Computed values

K6ICl5 [C2/m]; r2SCAN+rVV10; volume: 32 Å^3/atom
CaPt2Sn4 [Pnma]; r²SCAN; volume: 22 Å^3/atom
SrYAl$_4$ [No. 216]; r²SCAN; volume: 22 Å^3/atom
BaCaMo$_2$O$_8$ [No. 119]; r²SCAN; volume: 17 Å^3/atom
AgSBr [No. 12]; r2SCAN+rVV10; volume: 24 Å^3/atom
Pt14AgSb [Cmmm]; r²SCAN; volume: 16 Å^3/atom
AgNiFeF6 [P-31c]; r2SCAN+U; volume: 14 Å^3/atom
Y$_2$CoB$_{10}$ [No. 55]; r²SCAN; volume: 10 Å^3/atom